{"compound": "K2PaPuSe4", "space_group": "No. 10", "method": "r2SCAN+rVV10", "calculated band gap including spin-orbit coupling [eV]": 0.00}